First-principles data

[WC] GaN: calculated energy gap = 1.64 eV; vs experiment: band gap = 3.3 eV (298 K)
[GLLB-SC] Li2BiNbO6 (R-3): calculated energy gap = 2.81 eV